Compound & Space group & Functional & Optical reflectance for 589 nm light [%] & n(589 nm) & k at 589 nm & n(193 nm) & k at 193 nm \\
\hline
tetragonal NbWPd$_{8}$ & P4/m & SCAN & 61.51 & 4.800 & 4.030 & 0.899 & 2.136 \\